First-principles data

[DFT-PBEsol] Al2VZr (space group I4/mmm, No. 139): C13 = 95.67 GPa, C33 = 172.5 GPa, C44 = 101.7 GPa, direction-averaged Drude plasma frequency = 4.345 eV, free-carrier plasma energy in the ab plane = 4.266 eV, c-axis unscreened plasma energy = 4.498 eV